Simulation summary

## hydroxylated (-111) surface of monoclinic HfO2 with 2.3 terminal and 2.3 bridging OH groups per nm², surface Hf atom (bonded to 6 O, and to O of the adsorbate; 1.5 Å below the adsorbate-free surface's top heavy atom; one of 2 alike) beside intact adsorbed Ti(OiPr)4, areal coverage of 0.57 per square nanometer
r2SCAN+rVV10 results
d_min(Hf–O): 2.03 Å
d_max(Hf–O): 2.23 Å
surface–adsorbate Hf–O bond length: 2.14 Å